First-principles data

Calculations on AlSb with r2SCAN+rVV10 yield a rms displacement along one axis at 0 K (Al) of 0.054 Å and a rms displacement along one axis at 0 K (Sb) of 0.039 Å.
With DFT (r2SCAN), we obtain for monoclinic K2CdP2O7 (C2/c) a rms displacement along one axis at 0 K (K) of 0.061 Å, a rms displacement along one axis at 0 K (Cd) of 0.038 Å, a rms displacement along one axis at 0 K (P) of 0.043 Å and a rms displacement along one axis at 0 K (O) of 0.063 Å.
Calculations on cubic V4SiTe4S4 (F-43m) with DFT (r2SCAN) yield a rms displacement along one axis at 0 K (V) of 0.045 Å, a rms displacement along one axis at 0 K (Si) of 0.048 Å, a rms displacement along one axis at 0 K (Te) of 0.037 Å and a rms displacement along one axis at 0 K (S) of 0.052 Å.
With DFT (r2SCAN), we obtain for SrAgF4 (I4/mcm) a rms displacement along one axis at 0 K (Ag) of 0.040 Å, a rms displacement along one axis at 0 K (Sr) of 0.041 Å and a rms displacement along one axis at 0 K (F) of 0.068 Å.
With DFT (r2SCAN), we obtain for hexagonal Sm3NiGaS7 (P63) a rms displacement along one axis at 0 K (Sm) of 0.036 Å, a rms displacement along one axis at 0 K (Ni) of 0.047 Å, a rms displacement along one axis at 0 K (Ga) of 0.042 Å and a rms displacement along one axis at 0 K (S) of 0.051 Å.
Calculations on rhombohedral BaIr2O6 (R3) with DFT (r2SCAN) yield a rms displacement along one axis at 0 K (Ba) of 0.040 Å, a rms displacement along one axis at 0 K (Ir) of 0.026 Å and a rms displacement along one axis at 0 K (O) of 0.054 Å.
Calculations on orthorhombic KNaAl2O(AsO4)2 (Pnma) with DFT (r2SCAN) yield a rms displacement along one axis at 0 K (K) of 0.065 Å, a rms displacement along one axis at 0 K (Na) of 0.077 Å, a rms displacement along one axis at 0 K (Al) of 0.045 Å, a rms displacement along one axis at 0 K (As) of 0.035 Å and a rms displacement along one axis at 0 K (O) of 0.059 Å.
Calculations on dolomite CaMg(CO3)2 (R-3) with DFT (r2SCAN) yield a rms displacement along one axis at 0 K (Ca) of 0.050 Å, a rms displacement along one axis at 0 K (Mg) of 0.051 Å, a rms displacement along one axis at 0 K (C) of 0.051 Å and a rms displacement along one axis at 0 K (O) of 0.060 Å.